Computed values

| Crystal | Symmetry | Case | Functional | Work function Φ [eV] |
|---|---|---|---|---|
| SrAgO₂(110) surface | C2/m, No. 12 | 8.6 Å film | TASK | 5.39 |
| MgPt₅Ag₂(100) surface | I4/mmm, No. 139 | 5.9 Å film | r2SCAN+SOC | 4.96 |